{"compound": "ordered Hf0.75Zr0.25O2", "space_group": "P-42m", "system": "neutral Zr_Hf center (site 1 of 2), relative to the pure elements, supercell of 24 atoms", "method": "r2SCAN", "defect formation energy [eV]": 0.10}
{"compound": "Li3As", "space_group": "P63/mmc", "system": "neutral Ar interstitial, 24-atom cell, As-rich", "method": "MACE-MPA-0 (machine-learned potential)", "remark": "doubtful", "defect formation energy [eV]": 0.87}
{"compound": "ZnCN2", "space_group": "R-3m", "system": "neutral Zn vacancy, 32-atom cell, from the pure elements", "method": "r2SCAN", "remark": "doubtful", "defect formation energy [eV]": 4.01}
{"compound": "Sb3ScSe6", "space_group": "P1", "system": "neutral Se_Sb center (site 2 of 3), relative to the pure elements, supercell of 30 atoms", "method": "SCAN+rVV10", "remark": "doubtful: it includes the strain energy of another functional's geometry", "defect formation energy [eV]": 1.62}
{"compound": "Al4La3Si6", "space_group": "P-3m1", "system": "neutral V_La center (12-fold site), relative to the pure elements, supercell of 52 atoms", "method": "r2SCAN", "remark": "doubtful", "defect formation energy [eV]": 4.00}
{"compound": "Al4IrPd3", "space_group": "R3", "system": "neutral V_Al center (next to 6 Al, 1 Ir and 6 Pd), relative to the pure elements, supercell of 32 atoms", "method": "LDA", "remark": "doubtful: it includes the strain energy of another functional's geometry", "defect formation energy [eV]": 3.07}
{"compound": "AlAs5B2Ga2", "space_group": "R3m", "system": "neutral V_As center (next to 4 B), relative to the pure elements, supercell of 30 atoms", "method": "r²SCAN+D3(BJ)", "remark": "doubtful: it includes the strain energy of another functional's geometry", "defect formation energy [eV]": 4.44}
{"compound": "La5Pt2Sn", "space_group": "Fmmm", "system": "neutral V_La center (site 1 of 3), relative to the pure elements, supercell of 32 atoms", "method": "rev-vdW-DF2", "remark": "doubtful: it includes the strain energy of another functional's geometry", "defect formation energy [eV]": 1.15}